Simulation summary

formula & system & theory & remark & result \\
\hline
Mg in the Σ5 (001) twist grain boundary of FCC Rh & solute on the roomiest Rh site, 0.72 nm² of boundary per solute atom & r²SCAN & this method missed its lab check & segregation energy ΔE$_{seg}$ from a bulk Rh substitutional site (negative if bound) -0.42 eV \\
fluorine at the coincidence-lattice interface of rhodium (111) with the (0001) face of β-phase Si$_3$N$_4$ & solute replacing the most open Rh atom, one per 1.56 nm², 25:3 surface-cell coincidence, 30° rotation, strain on Si$_3$N$_4$ 2% and 2% & r²SCAN & not checked against measurements; an idealized interface, with no sites tried inside the Si3N4; the solute relaxes over 1 Å off that site & segregation energy ΔE$_{seg}$ from a bulk Rh substitutional site (negative if bound) -1.98 eV \\
Cl-segregated Rh(111)/TiN(001) coincidence interface & substitutional at the Rh site under greatest compression, 1.00 nm² per solute, 16:11 supercell matching, rotation 4.3°, in-plane strain in TiN of 2.4% and -0.8% & r²SCAN & not checked against measurements; an idealized interface, with no sites tried inside the TiN & segregation energy ΔE$_{seg}$ from a bulk Rh substitutional site (negative if bound) -0.41 eV \\
Al at the coincidence interface of Rh(111) with Al-terminated α-Al2O3(0001) & solute in place of Rh, 3.2 Å away from the interface plane, areal density one solute per 0.75 nm², 3:1 cell matching, rotation angle 30°, Al$_2$O$_3$ in-plane strains of -2.2% and -2.2% & r²SCAN & not checked against measurements; an idealized interface, with no sites tried inside the Al2O3; the cell's two interfaces act on each other across the thin layer; the host has moments that may be an artifact & segregation energy ΔE$_{seg}$ from a bulk Rh substitutional site (negative if bound) -0.38 eV \\
Si at the coincidence interface between Rh(111) and bilayer graphene & 1 solute per 0.81 nm², 13:16 surface-cell coincidence, twist 13.9°, graphene strain -1.6% and -1.6% & rev-vdW-DF2 & not checked against measurements; an idealized interface, with no sites tried inside the graphene & segregation energy at the most stable site, relative to a substitutional site in bulk Rh (negative = favorable segregation) -0.56 eV \\
interfacial F in the Rh(111)/Ta-TaN(0001) coincidence interface (Ta-terminated TaN, WC structure type) & most stable interstitial site, 1.00 nm² per solute atom, 16:13 coincidence of surface unit cells, 13.9° in-plane rotation, strain in TaN of 1.5% and 1.5% & r²SCAN & not checked against measurements; an idealized interface, with no sites tried inside the TaN & segregation energy ΔE$_{seg}$ from a bulk Rh substitutional site (negative if bound) -2.96 eV \\
sulfur at the coincidence-lattice interface between Rh(111) and the N-terminated (000-1) face of wurtzite-structure AlN & substitutional at the Rh site under greatest compression, 0.75 nm² per solute, 4:3 supercell matching, rotation 30°, in-plane strain in AlN of -0.1% and -0.1% & r²SCAN & not checked against measurements; an idealized interface, with no sites tried inside the AlN & segregation energy ΔE$_{seg}$ from a bulk Rh substitutional site (negative if bound) -1.15 eV \\
P at the coincidence interface of Rh(111) with O-terminated α-quartz SiO2(0001) & substituting on the most open Rh site, one solute atom per 0.81 nm², matched at 13:4 surface cells, rotated by 13.9°, SiO2 strained by -1.5% and -1.5% & r²SCAN & not checked against measurements; an idealized interface, with no sites tried inside the SiO2; a lower, rearranged form isn't counted & segregation energy ΔE$_{seg}$ from a bulk Rh substitutional site (negative if bound) -1.37 eV \\
P at the coincidence interface of Rh(111) with Si-terminated 3C-SiC(111) & one solute atom per 0.75 nm², matched at 4:3 surface cells, rotated by 30°, SiC strained by 0.7% and 0.7% & GGA-PBEsol & not checked against measurements; an idealized interface, with no sites tried inside the SiC & segregation energy at the most stable site, relative to a substitutional site in bulk Rh (negative = favorable segregation) -0.42 eV \\
S at the coincidence boundary between Rh (111) and Ti (0001) & solute coverage 1 atom per 1.00 nm², 16:13 coincidence cell, 13.9° rotation, Ti strained 1.6% and 1.6% & GGA-PBEsol & not checked against measurements; an idealized interface, with no sites tried inside the Ti; a lower, rearranged form isn't counted & segregation energy at the most stable site, relative to a substitutional site in bulk Rh (negative = favorable segregation) -1.30 eV \\